DFT results

RPBE on rescaled rev-vdW-DF2 geometries predicts that Pd substituted for one Si atom 0.3 Å below the Si-terminated C49-TiSi2(021) surface (axes labelled so that a < c < b) (remark: the same calculation in rev-vdW-DF2 missed its lab check on pure metals; the real surface would probably be partly covered by its own adatoms) has a substitution energy (Pd taken from solid Pd, Si returned to solid Si) of -0.50 eV and a segregation energy (from the like site 5.1 Å deep, negative if this site is favored) of -0.54 eV.

r²SCAN-D4/SMD//B3LYP-D4 gives the aqueous reaction Si(NHSiH3)2(OH)-NHSiH3 + H3PO4 + H3O⁺ (Si–N cleavage, silicon nitride cluster model) (3 additional explicit water molecules, 1 M preassociated etchant, associative pathway) (remark: this method missed its lab check) a Gibbs energy of the reactant complex relative to the separated reactants (25 °C) of 18.5 kJ/mol, a Gibbs energy of the first transition state relative to the separated reactants (Si-O forms, 25 °C) of 49.9 kJ/mol, a Gibbs energy of the first intermediate relative to the separated reactants (adduct, 25 °C) of 17.9 kJ/mol, a Gibbs energy of the second intermediate relative to the separated reactants (adduct, 25 °C) of -3.5 kJ/mol, a Gibbs energy of the second transition state relative to the separated reactants (H transfer, 25 °C) of 5.9 kJ/mol and a Gibbs energy of the third intermediate relative to the separated reactants (adduct, 25 °C) of -0.8 kJ/mol.

r²SCAN ΔSCF on r²SCAN+rVV10 geometries gives a surface O atom (bonded to H and Zn, and to Si of the adsorbate; donating an H bond to O; 0.6 Å above the adsorbate-free surface's top heavy atom) beside intact adsorbed Si2H6 on hydroxylated (0001) surface of wurtzite ZnO with 5.6 bridging OH groups per nm² (surface coverage 0.92 nm⁻²) (remark: its lab check passed, but had no case like this; the slab has an unscreened polarization field; at best metastable, as a reacted form is lower; a bond of the surface opens) a final-state (screening) part of the O 1s shift (relative to the substrate's own line) of 0.92 eV.

r²SCAN on HSE06 geometries gives a sulfur-on-oxygen substitution complexed with a carbon-on-silicon substitution (SO–CSi) in low quartz (SiO2) (charge -1, spin 1/2, about C1 symmetry, nucleus: O with 1 C at 1.33 Å and 1 Si at 1.60 Å, 1.33 Å from the atom with the most spin) (remark: a lower, rearranged state exists; in a test radical the isotropic part was over 25% off the all-electron value) an isotropic ¹⁷O hyperfine coupling a of -79.8 MHz and an axial ¹⁷O hyperfine coupling b (A∥ = a + 2b) of -13.8 MHz.

optB88-vdW//rev-vdW-DF2 gives WOF4(g) + 2 H2O(g) → W(s) + 3/2 O2(g) + 4 HF(g) (remark: this method missed its lab check, putting depositions too far uphill) an electronic reaction energy of 9.67 eV, a reaction free energy with each gas at 1 bar (200 °C) of 7.94 eV, a reaction free energy with each gas at 1 bar (300 °C) of 7.61 eV and a reaction free energy with each gas at 1 bar (400 °C) of 7.28 eV.

r2SCAN predicts that an O atom (bonded to 4 In; 3.69 Å from the defect) at two interstitial H from a split H2 (charge 0; as one H on metal and a hydroxyl; the metals nearest to either H are In at 1.8 Å, Zn at 2.3 Å, In at 2.6 Å, In at 2.8 Å and In at 3.2 Å) in amorphous indium-zinc oxide (5:1 In:Zn) (remark: such values missed their lab check; a learned potential made the glass) has a quadrupole coupling C_Q of ¹⁷O of 2.68 MHz and a field-gradient asymmetry η of 0.04.

PBEsol gives rutile TiO2 codoped with 2 Al_Ti and 1 Mo_Ti per 16 f.u. (most stable of the configurations tested, unstressed, monoclinic Cm, axes as in ideal rutile with a ≤ b) (remark: not checked against measurements; functionals disagree on whether it's polar; undoped rutile TiO2 comes out much too soft; includes local shifts around the defects) a mean polar displacement of Ti along a of 0.007 Å, a mean polar displacement of Ti along b of 0.007 Å and a mean polar displacement of Ti along c of 0.028 Å.

r2SCAN predicts that substitutional Zn on the Ga site at the Ga core of a Lomer dislocation in cubic GaAs [No. 216] (Burgers vector 1/2⟨110⟩, line along ⟨110⟩, glide plane (001), core structure: 5/7 ring, one defect per 16.0 Å of line) (remark: this method missed its lab check in Si; may be much too strong, as the cell's other dislocations add to the shear; includes the potential of a charged line, which depends on the cell; the crystal between the cell's cores is strongly sheared) has a binding energy to the dislocation (positive if they attract, Fermi level 0.24 eV above the valence band) of 0.07 eV and a binding energy to the dislocation (positive if they attract, Fermi level 0.37 eV above the valence band) of 0.07 eV.

harmonic transition-state theory on r²SCAN+rVV10//rev-vdW-DF2 predicts that the reaction Cu(hfac)(vtms)* → Cu(hfac)* + vtms* on Al-terminated θ-CuAl2(001) precovered with 21.9 Cu per nm² (1.83 nm² cell, hfac: hexafluoroacetylacetonate, vtms: vinyltrimethylsilane, SiC5H12) (remark: the same calculation in rev-vdW-DF2 missed its lab check on clean surfaces' barriers; the surface itself rearranges; counts from the reactant's rearranged layer; the layer is metastable; may be too fast, as any rise to the separated fragments isn't counted) has a log10 of the reaction probability per collision from the gas (300 °C) of 0.0.

PBEsol predicts that W migration by the vacancy mechanism in rock-salt TaC [Fm-3m] (path: the lowest for long-range travel, on Ta's site, paired with a vacancy of Ta) (remark: a rival form or path lies close; not checked against measurements) has a lowest principal value of the saddle's elastic dipole less the ground state's orientation average (positive if it expands the crystal) of -0.3 eV, a middle principal value of the saddle's elastic dipole less the ground state's orientation average (positive if it expands the crystal) of 11.0 eV and a highest principal value of the saddle's elastic dipole less the ground state's orientation average (positive if it expands the crystal) of 35.8 eV.

HISS predicts that near-interface H interstitial in HfO2/Ge(001) (0.4 Å into the Ge from interface 2, the lower (001) face of Ge against HfO2, bonded to 1 O at charge +1, bonded to 1 O at charge -1) (remark: one site in one model; shallow levels aren't counted; its depth differs with its charge) has a stable charge across the gap of Ge of 1 e.

r2SCAN predicts that Ge-doped GaP (F-43m, 6.25% of Ga sites substituted, 1.5×10²¹ cm⁻³) (non-SOC calculation, ordered array of neutral impurities, host at its undoped r2SCAN lattice constants) (remark: not checked against measurements) has a shift on doping of the lowest level into which the conduction band edge splits of -0.178 eV, a spectral weight of the lowest level into which the conduction band edge splits of 80 %, a shift on doping of the second-lowest level into which the conduction band edge splits of 0.157 eV and a spectral weight of the second-lowest level into which the conduction band edge splits of 17 %.